Calculated properties

DFT (PBEsol) gives B2 MgTl (Pm-3m, cubic) ((001) in-plane biaxial strain of +1.5%, no out-of-plane cell relaxation) a theoretical VBM–CBM gap of 0.00 eV. As measured, unstrained MgTl (Pm-3m) has a band gap of 0 eV (a metal, no gap).
GW (G0W0@PBEsol) predicts that CaTiO3 (Pm-3m, cubic) has a theoretical VBM–CBM gap of 3.42 eV. When CaTiO3 (perovskite) is measured, the band gap is 3.5 eV (approximate value).
HSE06@PBE gives a two-dimensional structure of TeI (both in-plane lattice constants changed by +1.5%) a theoretical VBM–CBM gap of 1.53 eV.
DFT (PBEsol) gives beta-Ge3N4 (P6_3/m, hexagonal) a theoretical VBM–CBM gap of 1.86 eV.
DFT (PBEsol) predicts that K2LiVS4 (Fddd, orthorhombic) ((001) in-plane biaxial strain of +2%, no out-of-plane cell relaxation) has a theoretical VBM–CBM gap of 1.53 eV.
r2SCAN meta-GGA gives cubic perovskite YAlO3 a theoretical VBM–CBM gap of 3.41 eV.
HSE06+D3(BJ) gives Cd4Hg2SSe5 (P3m1, trigonal) (-0.8% (11-20) biaxial strain) a theoretical VBM–CBM gap of 0.69 eV.
r2SCAN0 predicts that ScTaO4 (P-4m2, tetragonal) has a theoretical VBM–CBM gap of 5.21 eV.
vdW-DF-cx predicts that WIrO4 (Pmmm, orthorhombic) (uniaxially strained by +1% along [100], zero transverse strain) has a theoretical VBM–CBM gap of 0.00 eV.
DFT (PBEsol) predicts that NaCu4Sb2 (R-3m, rhombohedral) has a theoretical VBM–CBM gap of 0.00 eV.
DFT (PBEsol) predicts that ordered MgS0.5Se0.5 (P4/mmm, tetragonal) (under uniaxial strain of +1.5% in the [110] direction) has a theoretical VBM–CBM gap of 2.06 eV.
DFT (PBE) gives ordered SnGe0.5Si1.5N4 (Pm, monoclinic) (+1% (001) biaxial strain) a theoretical VBM–CBM gap of 1.97 eV.